According to r2SCAN, orthorhombic Sr2Ru2Rh3B4 (space group Fmmm) (remark: metallic, and in good metals electrons carry most of the heat) has a bulk over shear modulus of 1.98, a longitudinal sound speed of 5.77 km/s, a transverse sound speed of 3.17 km/s, a mean sound speed of 3.54 km/s, a Debye temperature of 433 K and a minimum lattice thermal conductivity of 1.1 W/(m K).
At the r2SCAN level, orthorhombic V12MoGe3 (space group Pmmm) (remark: metallic, and in good metals electrons carry most of the heat) shows a bulk over shear modulus of 2.38, a longitudinal sound speed of 6.59 km/s, a transverse sound speed of 3.42 km/s, a mean sound speed of 3.83 km/s, a Debye temperature of 480 K and a minimum lattice thermal conductivity of 1.3 W/(m K).
According to r²SCAN+rVV10, monoclinic Ba2LaAl2As4 (space group C2/m) (remark: metallic, and in good metals electrons carry most of the heat) has a bulk over shear modulus of 1.94, a longitudinal sound speed of 3.97 km/s, a transverse sound speed of 2.19 km/s, a mean sound speed of 2.44 km/s, a Debye temperature of 241 K and a minimum lattice thermal conductivity of 0.51 W/(m K).
At the r2SCAN level, cubic BaPdIn (space group P213) (remark: metallic, and in good metals electrons carry most of the heat) shows a bulk over shear modulus of 5.60, a longitudinal sound speed of 2.81 km/s, a transverse sound speed of 1.07 km/s, a mean sound speed of 1.21 km/s, a Debye temperature of 114 K and a minimum lattice thermal conductivity of 0.28 W/(m K).
At the r²SCAN+rVV10 level, BaInBi (space group P3m1) shows a bulk over shear modulus of 2.05, a longitudinal sound speed of 2.78 km/s, a transverse sound speed of 1.51 km/s, a mean sound speed of 1.69 km/s, a Debye temperature of 150 K and a minimum lattice thermal conductivity of 0.29 W/(m K).
According to r2SCAN, orthorhombic Y2Ir2Al (space group Immm) (remark: metallic, and in good metals electrons carry most of the heat) has a bulk over shear modulus of 2.97, a longitudinal sound speed of 4.43 km/s, a transverse sound speed of 2.13 km/s, a mean sound speed of 2.40 km/s, a Debye temperature of 262 K and a minimum lattice thermal conductivity of 0.65 W/(m K).
At the r2SCAN level, orthorhombic Ca2MgIr2 (space group Immm) (remark: metallic, and in good metals electrons carry most of the heat) shows a bulk over shear modulus of 2.43, a longitudinal sound speed of 4.06 km/s, a transverse sound speed of 2.09 km/s, a mean sound speed of 2.34 km/s, a Debye temperature of 251 K and a minimum lattice thermal conductivity of 0.59 W/(m K).
At the r2SCAN level, monoclinic holmium pentaphosphide (space group P21/m) shows a bulk over shear modulus of 1.50, a longitudinal sound speed of 5.57 km/s, a transverse sound speed of 3.31 km/s, a mean sound speed of 3.66 km/s, a Debye temperature of 401 K and a minimum lattice thermal conductivity of 0.91 W/(m K).
At the r2SCAN level, tetragonal SmCoAsO (space group P4/nmm) (remark: metallic, and in good metals electrons carry most of the heat) shows a bulk over shear modulus of 1.93, a longitudinal sound speed of 4.83 km/s, a transverse sound speed of 2.67 km/s, a mean sound speed of 2.98 km/s, a Debye temperature of 352 K and a minimum lattice thermal conductivity of 0.89 W/(m K).
At the r2SCAN level, hexagonal silver(III) fluoride (space group P6122) shows a bulk over shear modulus of 2.58, a longitudinal sound speed of 3.41 km/s, a transverse sound speed of 1.72 km/s, a mean sound speed of 1.93 km/s, a Debye temperature of 238 K and a minimum lattice thermal conductivity of 0.65 W/(m K).
According to r2SCAN, monoclinic YPd8Au2 (space group C2/m) (remark: metallic, and in good metals electrons carry most of the heat) has a bulk over shear modulus of 3.30, a longitudinal sound speed of 4.23 km/s, a transverse sound speed of 1.97 km/s, a mean sound speed of 2.21 km/s, a Debye temperature of 260 K and a minimum lattice thermal conductivity of 0.71 W/(m K).
At the r²SCAN+U level, triclinic ZnIn2CrO6 (space group P1) shows a bulk over shear modulus of 2.42, a longitudinal sound speed of 5.97 km/s, a transverse sound speed of 3.08 km/s, a mean sound speed of 3.45 km/s, a Debye temperature of 458 K and a minimum lattice thermal conductivity of 1.3 W/(m K).
According to r2SCAN, monoclinic tristrontium uranate (space group P21/c) has a bulk over shear modulus of 2.25, a longitudinal sound speed of 5.14 km/s, a transverse sound speed of 2.71 km/s, a mean sound speed of 3.03 km/s, a Debye temperature of 357 K and a minimum lattice thermal conductivity of 0.92 W/(m K).
At the r2SCAN level, tetragonal Yb2AlSi2 (space group P4/mbm) (remark: metallic, and in good metals electrons carry most of the heat) shows a bulk over shear modulus of 1.19, a longitudinal sound speed of 4.75 km/s, a transverse sound speed of 2.99 km/s, a mean sound speed of 3.29 km/s, a Debye temperature of 361 K and a minimum lattice thermal conductivity of 0.81 W/(m K).
At the r2SCAN level, monoclinic Co4B3 (space group C2/c) (remark: metallic, and in good metals electrons carry most of the heat) shows a bulk over shear modulus of 1.98, a longitudinal sound speed of 7.52 km/s, a transverse sound speed of 4.13 km/s, a mean sound speed of 4.61 km/s, a Debye temperature of 679 K and a minimum lattice thermal conductivity of 2.2 W/(m K).
At the r2SCAN level, Ba2Sr5B4S13 (space group C2/c) shows a bulk over shear modulus of 1.75, a longitudinal sound speed of 4.45 km/s, a transverse sound speed of 2.53 km/s, a mean sound speed of 2.82 km/s, a Debye temperature of 291 K and a minimum lattice thermal conductivity of 0.64 W/(m K).